crystal & symmetry & case & method & E_surf [J m⁻²] \\
\hline
Ta4O9 & C2/c & (100) surface & r²SCAN & 1.24 \\